DFT results

AlN(0001) slab with a mixed top termination of 75% Al–NH$_{2}$ and 25% Al–NH$_{3}$, C atom (bonded to 3 H and C; one of 2 alike) of intact adsorbed AlMe2(OiPr), coverage 1.00 per nm² by PBEsol ΔSCF on r²SCAN+rVV10 geometries (remark: not checked against measurements; the slab has an unscreened polarization field) -> C 1s core-level shift (CLS) referenced to the C atom with 3 H and one C as neighbors in an isolated AlMe2(OiPr) molecule -1.50 eV